Calculated properties

At the SevenNet-0 (machine-learned potential) level, ScGaO3 (scandium gallium oxide) (R-3, #148) shows an elastic constant C44 of 75.79 GPa, a Poisson's ratio (Hill average) of 0.329, a longitudinal speed of sound in a polycrystal of 7.644 km/s, a transverse speed of sound in a polycrystal of 3.855 km/s and an elastic Debye temperature of 578.9 K. At the PBE level, Mg2CdAsCl3 (P4/mmm, #123) shows an elastic constant C44 of 25.60 GPa.